[rev-vdW-DF2] CH₄ adsorbed on Ru(101̄5) with a precoverage of 7.4 CH₃ nm⁻², surface cell area 1.35 nm²: C–H bond length in the adsorbate = 1.10 Å
[rev-vdW-DF2] C₂H₆ on Al-terminated Ni₂Al₃(101̄1): C–H bond length in the adsorbate = 1.10 Å, internal C-C bond length of the adsorbate = 1.52 Å